- ZnIrF<sub>6</sub> [R-3]: LDA enthalpy of formation -2.16 eV atom⁻¹